Calculated properties

[r2SCAN meta-GGA] La2NSeF [C2/m], at 600 K: frequency ω at which the normalized cumulative κL reaches 50% = 47 1/cm, frequency ω at which the normalized cumulative κL reaches 90% = 178 1/cm
[r2SCAN+SOC] ScPSe4 [P-1], holes (remark: The undoped crystal's own electrons and holes change the coefficient by 10 μV/K or more up to 10¹⁸ per cm³ at 900 K, and the second set's often at heavier doping and lower temperature too. Those values hang on the gap, and on giving electrons and holes the same relaxation time. r2SCAN usually makes a gap too narrow. HSE06 gives these bands a gap of 1.72 eV): 300 K Seebeck coefficient when doped to 1e+18 carriers per cubic centimeter = 616 μV K⁻¹, 300 K Seebeck coefficient when doped to 1e+19 carriers per cubic centimeter = 418 μV K⁻¹, 300 K Seebeck coefficient when doped to 1e+20 carriers per cubic centimeter = 224 μV K⁻¹, 300 K Seebeck coefficient when doped to 1e+21 carriers per cubic centimeter = 60 μV K⁻¹
[HSE06 hybrid DFT] Ba2NH [R-3m]: optical permittivity ε_opt = 5.37, optical index n = 2.32, Δn = 0.128, reflectance R (hν < Eg) = 0.158, αe = 13.6 Å³ per formula unit
[r2SCAN meta-GGA] NiFeS4 [P2_1/c], at 600 K: upper cut-off frequency enclosing 50% of the integrated spectral thermal conductivity κ(ω) for 100 nm grains = 129 1/cm, upper cut-off frequency enclosing 90% of the integrated spectral thermal conductivity κ(ω) for 100 nm grains = 265 1/cm
[r2SCAN+rVV10] GaAsSeS3 [P1], at 600 K: frequency ω at which the normalized cumulative κL reaches 50% = 40 1/cm, frequency ω at which the normalized cumulative κL reaches 90% = 96 1/cm
[r2SCAN+SOC] LaBiO4 [I4_1/a], electrons as charge carriers: 600 K Seebeck coefficient when doped to 1e+18 carriers per cubic centimeter = -497 μV K⁻¹, 600 K Seebeck coefficient when doped to 1e+19 carriers per cubic centimeter = -302 μV K⁻¹, 600 K Seebeck coefficient when doped to 1e+20 carriers per cubic centimeter = -130 μV K⁻¹, 600 K Seebeck coefficient when doped to 1e+21 carriers per cubic centimeter = -41 μV K⁻¹
[r2SCAN meta-GGA] K2S2O5 [P2_1/m]: specific heat at constant volume at 298 K = 0.750 J/(g K)
[r2SCAN meta-GGA] CaNb2O6 [C2/m], at 300 K: phonon thermal conductivity along the a axis = 6.1 W m⁻¹ K⁻¹, lattice thermal conductivity along [010] = 9.8 W m⁻¹ K⁻¹, lattice part of the thermal conductivity along c = 4.4 W m⁻¹ K⁻¹
[r2SCAN+U] MgMnTeO6 [P-31c], at 600 K: phonon thermal conductivity = 6.1 W m⁻¹ K⁻¹, monoisotopic lattice thermal conductivity = 6.2 W m⁻¹ K⁻¹, lattice thermal conductivity including grain-boundary scattering (100 nm grains) = 4.7 W m⁻¹ K⁻¹, lattice heat diffusivity = 1.8 mm²/s, ρc_v = 3.48 MJ/(m³ K), heat-capacity-weighted anharmonic linewidth (% of frequency) = 2.3
[r2SCAN+rVV10 and r2SCAN] MgHgSe2 [I-42d]: maximum thickness-shear-mode (TSM) coupling coefficient k² = 3.4 %, maximum effective transverse piezoelectric coefficient e31,f = 0.32 C m⁻², (e31,f²/ε)_max = 0.89 GPa
[r2SCAN meta-GGA] Sr2SmSbO6 [P2_1/c]: F_vib(50 K) = 56 meV/atom, F_vib(100 K) = 54 meV/atom, F_vib(200 K) = 42 meV/atom, F_vib(298 K) = 22 meV/atom, F_vib(600 K) = -78 meV/atom, F_vib(1000 K) = -267 meV/atom
[r2SCAN meta-GGA] K3B6O10Br [R3m]: most intense Raman peak = 309 1/cm, % of total integrated Raman intensity in the dominant peak = 18, Raman efficiency of the strongest peak = 7.6 ×10⁻⁹ per cm per sr, Raman scattering efficiency integrated over the whole spectrum = 43 ×10⁻⁹ per cm per sr, ⟨ε∞⟩ = 2.49